First-principles data

At the r2SCAN level, Pb$_{14}$SnSi [R3m, #160] shows an energy of formation of 0.21 eV/atom.
At the PET-MAD-S 1.6 (machine-learned potential) level, MgAuY$_{2}$ [Fm$\bar{3}$m, #225] shows an energy of formation of -0.46 eV/atom.
According to r2SCAN, Ti$_{3}$Nb$_{2}$Si$_{4}$ [P2$_{1}$/c, #14] has an energy of formation of -0.82 eV/atom.
At the r2SCAN level, Ga$_{2}$Ag$_{2}$Y [I4/mmm, #139] shows an energy of formation of -0.28 eV/atom.
According to r2SCAN, GaAlAg$_{4}$B$_{2}$S$_{8}$ [C2, #5] has an energy of formation of -0.56 eV/atom.
At the vdW-DF-C09 level, SnH3Br [Pmn21] (remark: doubtful: it includes the strain energy of another functional's geometry) shows an energy of formation of -0.13 eV/atom.
At the HSE06 level, In$_{3}$GaP$_{2}$Sb$_{2}$ [Amm2, #38] (remark: doubtful: it includes the strain energy of another functional's geometry) shows an energy of formation of -0.22 eV/atom.
According to PBEsol, WCr$_{3}$ [Immm, #71] has an energy of formation of 0.07 eV/atom.